First-principles data

RuSi4P4 (P1, no. 1) | r2SCAN | maximum thickness-shear electromechanical coupling coefficient k²: 0.2 % | max. e31,f (clamped film): 0.22 C/m2 | maximum energy harvesting figure of merit: 0.3 GPa
Na2TeO4 (Pbcn), at 300 K | r2SCAN | median v_g (heat carriers, lowest-κ direction): 1.9 km/s | median lifetime of heat-carrying phonons along the direction of lowest thermal conductivity: 2.4 ps
Ca2In2O5 (Ima2, no. 46) | r2SCAN+SOC | undoped thermopower at 900 K with ∇T along a: -957 uV/K | S_b (undoped, 900 K): -384 uV/K | intrinsic Seebeck coefficient along the c axis at 900 K: -14 uV/K
RuAl2 (I4/mmm, no. 139), electrons as charge carriers | HSE06+SOC | S (600 K, doping 1e+18 cm⁻³): 91 uV/K | S (600 K, doping 1e+19 cm⁻³): -473 uV/K | S (600 K, doping 1e+20 cm⁻³): -342 uV/K | S (600 K, doping 1e+21 cm⁻³): -172 uV/K